Simulation summary

Calculations on Sn3S5Se in P3m1 with PBE+D3(BJ) yield a bulk elastic modulus of 35 GPa.